formula & symmetry & functional & remark & polycrystalline shear wave velocity [km s⁻¹] & Debye temperature from elastic constants [K] \\
\hline
KH2P & P21/m & DFT-PBE & - & 1.657 & 200.5 \\
Ba$_3$SrSi$_8$ & R32, no. 155 & r2SCAN+rVV10 & - & 3.112 & 352.6 \\
Al$_5$InN$_6$ & P31m, no. 157 & MACE-MPA-0 (machine-learned potential) & - & 4.950 & 728.0 \\
Li$_8$SiGeO$_8$ & Amm2, no. 38 & DFT-PBE & - & 4.377 & 682.0 \\
HgZnSnSeS$_3$ & P1, no. 1 & PET-OMAD-S (machine-learned potential) & - & 1.786 & 203.6 \\
CoAg$_3$ & Pm$\bar{3}$m, no. 221 & MACE-MPA-0 (machine-learned potential) & not the ground state & 1.921 & 252.3 \\
BaSrSbVO$_6$ & Pm, no. 6 & PET-OMat-S (machine-learned potential) & doubtful: it relaxed to a cell whose proportions differ from the given one's by over 8% & 2.437 & 313.3 \\
Sr3CaPd4In2 & P1 & SevenNet-0 (machine-learned potential) & - & 1.456 & 165.7 \\
AgAu & P4/mmm & MACE-MPA-0 (machine-learned potential) & - & 1.367 & 175.5 \\
NaLiCa$_2$H$_2$Si$_2$O$_8$ & P1, no. 1 & MACE-MPA-0+D3(BJ) (machine-learned potential) & - & 4.098 & 603.3 \\
Pb$_2$ZrNbO$_6$ & Fm$\bar{3}$m, no. 225 & DFT-PBEsol & - & 2.559 & 356.1 \\
Fe2PtNi3 & P4/mmm & DFT-PBEsol & - & 2.877 & 423.5 \\
Ca$_6$SiGeN$_2$ & Fm$\bar{3}$m, no. 225 & DFT-PBEsol & - & 3.800 & 450.9 \\
Mg$_2$TiGeO$_6$ & R3, no. 146 & rigid-ion Morse (force field) & - & 4.437 & 678.8 \\
MgAl$_3$Si$_8$ & R$\bar{3}$m, no. 166 & DFT-PBEsol & - & 4.266 & 541.1 \\
Mg2SnS3 & Immm & DFT-PBEsol & - & 3.213 & 393.2 \\
Al$_2$InN$_3$ & Cmc2$_1$, no. 36 & DFT-PBE & - & 4.450 & 640.5 \\
Ta3NbAsP3 & Cm & PET-OMat-S (machine-learned potential) & - & 3.242 & 422.8 \\
Mg$_2$Cd$_6$Se$_4$TeS$_3$ & Cm, no. 8 & MACE-MPA-0+D3(BJ) (machine-learned potential) & - & 1.660 & 184.6 \\
Fe$_4$Co$_3$NiAl$_8$ & Pm$\bar{3}$m, no. 221 & PET-OMat-S (machine-learned potential) & - & 4.377 & 635.9 \\
Ge4SnSiN8 & R3m & PET-OMat-S (machine-learned potential) & - & 4.972 & 747.1 \\
Sc4InN5 & Immm & DFT-PBEsol & - & 5.185 & 757.1 \\
Cd$_8$ZnHg$_3$S$_2$Se$_{10}$ & P1, no. 1 & Stillinger-Weber (force field) & - & 2.165 & 239.7 \\
CaAlGa$_3$O$_7$ & P1, no. 1 & MACE-MPA-0+D3(BJ) (machine-learned potential) & - & 3.044 & 427.7 \\